Calculated properties

| crystal | system | functional | zero-point energy correction to the reaction energy, from separated reactants to separated products [eV] |
|---|---|---|---|
| Si(111) whose top-layer Si atoms each carry one H | etch step (*Si)SiHF2 + H(g) → *Si• + SiH2F2(g) (H• breaking the last Si-Si back bond), 1.15 nm^2 surface supercell | r²SCAN+rVV10 | 0.20 |